According to RPBE, Cl substituted at Al sites of the Al3Sc(111)/wurtzite AlN(000-1) coincidence interface, N-terminated on the AlN side (one solute atom per 1.16 nm², matched at 4:13 surface cells, rotated by 13.9°, AlN strained by 3.2% and 3.2%) (remark: not checked against measurements; an idealized interface, with no sites tried inside the AlN; the solute relaxes over 1 Å off that site) has an E_seg at the most stable segregation site, relative to a substitutional site in bulk Al3Sc (negative if bound) of -2.00 eV.
At the GGA-PBEsol level, Co substituting for Al at the coincidence interface of Al3Sc(111) with N-terminated TiN(111) (one solute atom per 0.87 nm², matched at 1:4 surface cells, rotated by 0°, TiN strained by -3.4% and -3.4%) (remark: not checked against measurements; an idealized interface, with no sites tried inside the TiN) shows an E_seg at the most stable segregation site, relative to a substitutional site in bulk Al3Sc (negative if bound) of -0.03 eV.
According to r²SCAN, Ta substituting for Al at the Σ5 (310)[001] symmetric tilt grain boundary in L1_2-Al3Sc (substituting for Al 2.2 Å from the boundary plane, one solute atom per 1.06 nm²) (remark: not checked against measurements) has a solute binding energy relative to a substitutional site in bulk Al3Sc, negative if bound of -0.54 eV.